Calculated properties

Within r²SCAN, Ca<sub>2</sub>HfO<sub>4</sub> (#55) is found to have a formation energy of -3.53 eV atom⁻¹.
The (10-2) surface of POBr2F (P21/c) was studied in r2SCAN+rVV10 (remark: perhaps lowered by a distortion), where its surface energy equals 0.14 J m-2.
CoH<sub>6</sub>C<sub>4</sub>O<sub>6</sub> (#14) was studied in HSE, where its calculated smallest direct gap equals 4.76 eV.
Within r²SCAN, the pyrochlore Ca<sub>2</sub>O<sub>7</sub>Ru<sub>2</sub> (111) surface (remark: may be polar) is found to have a surface energy of 1.21 J m-2.
laurite (ruthenium disulfide) was studied in r²SCAN, where its G-modulus equals 132 GPa and its E-modulus equals 319 GPa.
the chalcopyrite magnesium silicon phosphide (110) surface was studied in r²SCAN, where its surface energy equals 0.90 J m-2.
Al<sub>3</sub>Th (#194) was studied in r²SCAN, where its G-modulus equals 46 GPa and its E-modulus equals 118 GPa.
Within r²SCAN, the AlCo<sub>2</sub>Fe<sub>2</sub> (0001) surface (#166) is found to have a work function of 4.14 eV.